DFT-PBEsol gives TaAg3 intermetallic (Pm-3m, #221) a DOS within ~0.2 eV of EF of 1.776 states/eV per atom and a mean Fermi speed of 2.175 10⁵ m/s. DFT-r2SCAN predicts that CuLaO2 (copper lanthanum oxide) (C2/m, #12) has a calculated VBM–CBM gap of 2.8 eV. DFT (LDA) gives TiWC (titanium tungsten carbide) (P3m1, #156) a DOS within ~0.2 eV of EF of 0.365 states/eV per atom and a mean Fermi speed of 2.190 10⁵ m/s. DFT-PBEsol gives zircon-type yttrium vanadate a K0 of 138 GPa. In the lab, it shows a bulk modulus of 138 GPa.